With harmonic transition-state theory on rev-vdW-DF2, we obtain for c-[CCH2CH2CHCCH2CHCH]* + O* → c-[CCH2CHCHCCH2CHCH]* + OH* on Rh(100) (remark: this method missed its lab check on barriers) a 200 °C forward rate constant per site at unit coverages, log10(k/s⁻¹) of 1.9, a 300 °C forward rate constant per site at unit coverages, log10(k/s⁻¹) of 3.7, a 400 °C forward rate constant per site at unit coverages, log10(k/s⁻¹) of 5.1 and a log10 of the reverse reaction rate per site in s⁻¹ at unit coverages and 300 °C of 1.9.
With harmonic transition-state theory on rev-vdW-DF2, we obtain for CHC* → CH* + C* on Al-terminated Ni2Al3(10-11) (remark: this method missed its lab check on barriers) a decadic logarithm of the forward rate coefficient in s⁻¹ at 200 °C of -1.3, a decadic logarithm of the forward rate coefficient in s⁻¹ at 300 °C of 1.2, a decadic logarithm of the forward rate coefficient in s⁻¹ at 400 °C of 2.9 and a log10 of the reverse reaction rate per site in s⁻¹ at unit coverages and 300 °C of -12.2.
With harmonic transition-state theory on optB88-vdW//rev-vdW-DF2, we obtain for the reaction CHCHCHCC* → CHCHCH* + C2* on Al/Cu-terminated η2-CuAl(001) (axes b < c < a) (remark: the same calculation in rev-vdW-DF2 missed its lab check on barriers; the surface itself rearranges) a decadic logarithm of the forward rate coefficient in s⁻¹ at 200 °C of 4.2, a decadic logarithm of the forward rate coefficient in s⁻¹ at 300 °C of 5.8, a decadic logarithm of the forward rate coefficient in s⁻¹ at 400 °C of 7.0 and a log10 of the reverse reaction rate per site in s⁻¹ at unit coverages and 300 °C of 7.3.
With harmonic transition-state theory on RPBE//rev-vdW-DF2, we obtain for the reaction ScCp2Cl* → ScCp2* + Cl* on Al/Sc-terminated Al3Sc(111) precovered with 2.5 (Cp) per nm² (surface cell area 2.03 nm²) (remark: an adsorbed state may be short-lived; the surface itself rearranges; may be too fast, as any rise to the separated fragments isn't counted) a decadic logarithm of the forward rate coefficient in s⁻¹ at 200 °C of -1.6, a decadic logarithm of the forward rate coefficient in s⁻¹ at 300 °C of 0.8 and a decadic logarithm of the forward rate coefficient in s⁻¹ at 400 °C of 2.4.
With harmonic transition-state theory on r2SCAN+rVV10//rev-vdW-DF2, we obtain for the reaction TaH2(NH2)Cp2* → TaH2Cp2* + NH2* on N-terminated ε-TaN(10-11) (remark: the same calculation in rev-vdW-DF2 missed its lab check on barriers; the barrier may be too low, as DFT didn't follow the whole path) a decadic logarithm of the forward rate coefficient in s⁻¹ at 200 °C of 1.4, a decadic logarithm of the forward rate coefficient in s⁻¹ at 300 °C of 3.6 and a decadic logarithm of the forward rate coefficient in s⁻¹ at 400 °C of 5.1.
With harmonic transition-state theory on RPBE//rev-vdW-DF2, we obtain for the reaction ScCl3* + Si* → ScCl2* + SiCl* on Sc/Si-terminated ScSi(010) (axes c < a < b) (remark: close to its periodic image, so may depend on the cell's size) a 200 °C forward rate constant per site at unit coverages, log10(k/s⁻¹) of -15.6, a 300 °C forward rate constant per site at unit coverages, log10(k/s⁻¹) of -10.6 and a 400 °C forward rate constant per site at unit coverages, log10(k/s⁻¹) of -7.1.
With harmonic transition-state theory on RPBE//rev-vdW-DF2, we obtain for the reaction RuCp2* → Ru(cyclo[CCHCHCHCH])(Cp)* + H* on Al-terminated RuAl(100) precovered with 6.2 CH3 per nm² (surface cell area 1.61 nm²) (remark: may be too fast, as any rise to the separated fragments isn't counted; the reactant is unbound in this method, so this means little) a decadic logarithm of the forward rate coefficient in s⁻¹ at 200 °C of -4.2, a decadic logarithm of the forward rate coefficient in s⁻¹ at 300 °C of -1.3 and a decadic logarithm of the forward rate coefficient in s⁻¹ at 400 °C of 0.8.
With harmonic transition-state theory on r2SCAN+rVV10//rev-vdW-DF2, we obtain for the reaction SiH3Cl* → SiH3* + Cl* on Si-terminated CoSi2(111) precovered with 3.4 (EtCp) per nm² (1.49 nm² cell) (remark: the same calculation in rev-vdW-DF2 missed its lab check on clean surfaces' barriers; the layer has a lower arrangement that the search missed; no saddle, and the path may rise further) a decadic logarithm of the forward rate coefficient in s⁻¹ at 200 °C of -10.2, a decadic logarithm of the forward rate coefficient in s⁻¹ at 300 °C of -6.2, a decadic logarithm of the forward rate coefficient in s⁻¹ at 400 °C of -3.4 and a common logarithm of the reaction probability per surface collision from the gas phase at 300 °C, layer blocking not included of -19.0.
With harmonic transition-state theory on RPBE//rev-vdW-DF2, we obtain for the reaction Al(CH3)2Cl* → Al(CH3)2* + Cl* on Al-terminated θ-CuAl2(001) precovered with 2.2 dmap per nm² (1.83 nm² cell, dmap: 1-dimethylamino-2-propoxide) (remark: the surface itself rearranges; getting through the layer probably has a higher barrier; may be too fast, as any rise to the separated fragments isn't counted) a decadic logarithm of the forward rate coefficient in s⁻¹ at 200 °C of 1.4, a decadic logarithm of the forward rate coefficient in s⁻¹ at 300 °C of 3.3, a decadic logarithm of the forward rate coefficient in s⁻¹ at 400 °C of 4.6 and a common logarithm of the reaction probability per surface collision from the gas phase at 300 °C, layer blocking not included of -12.0.
With harmonic transition-state theory on RPBE//rev-vdW-DF2, we obtain for CH3CH2OH* → CH3CHOH* + H* on Ru(0001) with 3.1 Me-amd per nm² (1.59 nm² cell, Me-amd: N,N'-dimethylacetamidinate) (remark: the reactant is unbound in this method, so this means little) a decadic logarithm of the forward rate coefficient in s⁻¹ at 200 °C of -4.1, a decadic logarithm of the forward rate coefficient in s⁻¹ at 300 °C of -1.3 and a decadic logarithm of the forward rate coefficient in s⁻¹ at 400 °C of 0.7.
With harmonic transition-state theory on r2SCAN+rVV10//rev-vdW-DF2, we obtain for the reaction SiCl4* → SiCl3* + Cl* on Si-terminated TaSi2(10-12) precovered with 3.9 N(CH3)2 per nm² (surface cell area 1.53 nm²) (remark: the same calculation in rev-vdW-DF2 missed its lab check on clean surfaces' barriers; the barrier may be too low, as DFT didn't follow the whole path; may be too fast, as any rise to the separated fragments isn't counted) a decadic logarithm of the forward rate coefficient in s⁻¹ at 200 °C of -2.3, a decadic logarithm of the forward rate coefficient in s⁻¹ at 300 °C of 0.4, a decadic logarithm of the forward rate coefficient in s⁻¹ at 400 °C of 2.3 and a common logarithm of the reaction probability per surface collision from the gas phase at 300 °C, layer blocking not included of -12.0.
Calculations on iodine transfer from cyclo[CH(SiI)CHCHCHCH]* to the Ni/Si-terminated NiSi(010) surface (axes b < a < c), giving cyclo[CH(Si)CHCHCHCH]* + I* with harmonic transition-state theory on RPBE//rev-vdW-DF2 (remark: the saddle has no imaginary mode on a rigid slab) yield a decadic logarithm of the forward rate coefficient in s⁻¹ at 200 °C of 7.7, a decadic logarithm of the forward rate coefficient in s⁻¹ at 300 °C of 8.6, a decadic logarithm of the forward rate coefficient in s⁻¹ at 400 °C of 9.2 and a log10 of the reverse reaction rate per site in s⁻¹ at unit coverages and 300 °C of 9.1.
Calculations on the bond-breaking step SiI3N(CH3)2* → N(CH3)2* + SiI3* on the Mo/Si-terminated (110) slab of tetragonal MoSi2 with harmonic transition-state theory on optB88-vdW//rev-vdW-DF2 (remark: the same calculation in rev-vdW-DF2 missed its lab check on barriers) yield a decadic logarithm of the forward rate coefficient in s⁻¹ at 200 °C of 1.6, a decadic logarithm of the forward rate coefficient in s⁻¹ at 300 °C of 3.6, a decadic logarithm of the forward rate coefficient in s⁻¹ at 400 °C of 5.0, a log10 of the reverse reaction rate per site in s⁻¹ at unit coverages and 300 °C of 0.1 and a base-10 logarithm of the reactive sticking coefficient at 300 °C of 0.0.
With harmonic transition-state theory on optB88-vdW//rev-vdW-DF2, we obtain for the step NH2* + O* → NH* + OH* on NiAl(100) with Al termination (remark: the same calculation in rev-vdW-DF2 missed its lab check on barriers) a 200 °C forward rate constant per site at unit coverages, log10(k/s⁻¹) of -0.2, a 300 °C forward rate constant per site at unit coverages, log10(k/s⁻¹) of 2.1, a 400 °C forward rate constant per site at unit coverages, log10(k/s⁻¹) of 3.7 and a log10 of the reverse reaction rate per site in s⁻¹ at unit coverages and 300 °C of 8.4.
With harmonic transition-state theory on optB88-vdW//rev-vdW-DF2, we obtain for the reaction TiCp2* → Ti(Cp)* + (Cp)* on Si-terminated TiSi(210) (axes b < c < a) (remark: the same calculation in rev-vdW-DF2 missed its lab check on barriers; the surface itself rearranges; DFT didn't follow the whole path) a decadic logarithm of the forward rate coefficient in s⁻¹ at 200 °C of 6.3, a decadic logarithm of the forward rate coefficient in s⁻¹ at 300 °C of 7.5 and a decadic logarithm of the forward rate coefficient in s⁻¹ at 400 °C of 8.4.
Calculations on the reaction SiH3Cl* → SiH3* + Cl* on Si-terminated NiSi2(111) precovered with 1.7 PF3 per nm² (surface cell area 1.15 nm²) with harmonic transition-state theory on RPBE//rev-vdW-DF2 (remark: only an estimate, as no saddle converged; the reactant is unbound in this method, so this means little) yield a decadic logarithm of the forward rate coefficient in s⁻¹ at 200 °C of 4.5, a decadic logarithm of the forward rate coefficient in s⁻¹ at 300 °C of 5.7 and a decadic logarithm of the forward rate coefficient in s⁻¹ at 400 °C of 6.5.